Calculated properties

| Formula | Case | Method | Remark | Result |
|---|---|---|---|---|
| an SnS-type monolayer of SnSe | relaxed from a polar start | r²SCAN | not checked against measurements | lattice constant along the armchair axis 4.609 Å; lattice constant along the zigzag axis 4.158 Å; thickness between its outer atomic planes 2.92 Å; polar displacement of the metals along the armchair axis 0.443 Å; in-plane 2D polarization 348 pC/m; effective charge of a metal atom over its polar displacement 4.7 e |
| SnS-structured monolayer GeSe | at -1% biaxial strain, relaxed from a polar start | r²SCAN+rVV10 | not checked against measurements | lattice constant along the armchair axis 4.570 Å; lattice constant along the zigzag axis 3.735 Å; thickness between its outer atomic planes 2.58 Å; polar displacement of the metals along the armchair axis 0.547 Å; 2D stress along the armchair axis (positive if tensile) -0.40 N/m; 2D stress along the zigzag axis (positive if tensile) -0.74 N/m |
| SnS-structured monolayer GeS | at -2% biaxial strain, relaxed from a polar start | LDA | not checked against measurements | lattice constant along the armchair axis 3.885 Å; lattice constant along the zigzag axis 3.641 Å; thickness between its outer atomic planes 2.41 Å; polar displacement of the metals along the armchair axis 0.262 Å; in-plane 2D polarization 340 pC/m; effective charge of a metal atom over its polar displacement 5.7 e |
| an SnS-type monolayer of SnS | at +4% strain along the armchair axis with the other axis held, relaxed from a polar start | LDA | not checked against measurements | lattice constant along the armchair axis 4.189 Å; lattice constant along the zigzag axis 4.001 Å; thickness between its outer atomic planes 2.81 Å; polar displacement of the metals along the armchair axis 0.267 Å; in-plane 2D polarization 243 pC/m; effective charge of a metal atom over its polar displacement 4.8 e |